First-principles data

Within r²SCAN+U, NaFeGe2O6 pyroxene is found to have a field gradient Vzz (Ge) of -6.22 ×10²¹ V/m², a field gradient's asymmetry (Ge) of 0.45, a quadrupole coupling size (Ge) of 29.5 MHz and a highest NQR line (Ge) of 4.83 MHz.

Within DFT (r2SCAN), Cs4LiNp3O12 (space group Immm) is found to have a net magnetic moment of 0.0 μB per atom.

CaAlAsO (space group P63mc) was studied in r²SCAN + SOC, where its valence spin splitting equals 0.00 meV and its conduction spin splitting equals 0.00 meV.

La3IrIn3Ge2 (space group P-62m) was studied in DFT (r2SCAN), where its states at the Fermi level per eV per atom of its element (Ge 4p) equals 0.065.